First-principles data

We ran transition-state theory with Eckart tunneling on ωB97M-V//ωB97X-D3(BJ) on the insertion reaction SiH3N(CH3)2 + SiF2 → CH3N(CH3)SiH2SiHF2 in the gas phase (remark: this method missed its lab check on rates; may be far slower at low pressure) and found that its log10 of the fraction of collisions leading to reaction at 100 °C (high-pressure limit) is -16.7, its log10 of the fraction of collisions leading to reaction at 200 °C (high-pressure limit) is -14.4, its log10 of the fraction of collisions leading to reaction at 300 °C (high-pressure limit) is -12.8 and its log10 of the fraction of collisions leading to reaction at 400 °C (high-pressure limit) is -11.8.